Simulation summary

hafnium selenide (HfSe₅) (space group Cmcm) by vdW-DF3-opt2 → energy of exfoliation 18.1 meV/Å^2